{"formula": "TiNbO4", "sg": "Pc, monoclinic", "xc": "r²SCAN+U", "average volume per atom [A^3/atom]": 11.3}
{"formula": "AgAu4I4Br", "sg": "I2_12_12_1, orthorhombic", "xc": "HSEsol", "magnetic moment [Bohr magnetons per atom]": 0.00}